Calculated properties

With r2SCAN, we obtain for trigonal CNb4S3 (P3m1) a density ρ of 6.732 g/cm3, an average nearest-neighbor distance of 2.414 Å, an a-axis length of 3.245 Å, a length of lattice vector c of 25.96 Å and an average distance from the S site to its 6 nearest neighbors of 2.557 Å. Calculations on rhombohedral In (R-3m) with PBE yield a density ρ of 6.906 g/cm3, an average nearest-neighbor distance of 3.365 Å, an a-axis length of 3.412 Å, a length of lattice vector c of 24.65 Å and a min. NN distance for In of 3.356 Å. Measurements on In (A6, I4/mmm) find a density of 7.31 g/cm³ (298 K). Calculations on cubic calcium titanium manganese oxide (Ca2TiMnO6) (Fm-3m) with PBEsol (remark: not the ground state) yield a density ρ of 4.312 g/cm3, an average nearest-neighbor distance of 2.025 Å, an a-axis length of 7.546 Å and an average distance from the Ca site to its 12 nearest neighbors of 2.668 Å. With PBEsol, we obtain for BaCaSn2O6 (Imm2) a density ρ of 6.316 g/cm3, an average nearest-neighbor distance of 2.153 Å, an a-axis length of 5.784 Å, a b-axis lattice constant of 8.074 Å, a length of lattice vector c of 5.752 Å and an average distance from the Sn site to its 6 nearest neighbors of 2.076 Å. Calculations on trigonal ordered In0.5Al0.5As (P-3m1) with r2SCAN yield a density ρ of 5.848 g/cm3, an average nearest-neighbor distance of 2.698 Å, an a-axis length of 3.866 Å, a length of lattice vector c of 6.398 Å and an average distance from the In site to its 6 nearest neighbors of 2.854 Å. Calculations on trigonal Cd4Hg2Se5Te (P3m1) with r2SCAN yield a density ρ of 6.294 g/cm3, an average nearest-neighbor distance of 2.684 Å, an a-axis length of 4.405 Å, a length of lattice vector c of 21.56 Å and an average distance from the Cd site to its 4 nearest neighbors of 2.686 Å. Calculations on Os3Ga (Fm-3m) with PBEsol yield a density ρ of 18.84 g/cm3, an average nearest-neighbor distance of 2.636 Å, an a-axis length of 6.089 Å and an average distance from the Os site to its 8 nearest neighbors of 2.636 Å. Calculations on orthorhombic LiMg14Sn intermetallic (Amm2) with PBEsol yield a density ρ of 2.180 g/cm3, an average nearest-neighbor distance of 3.122 Å, an a-axis length of 10.20 Å, a b-axis lattice constant of 6.338 Å, a length of lattice vector c of 10.99 Å and an average distance from the Sn site to its 12 nearest neighbors of 3.147 Å.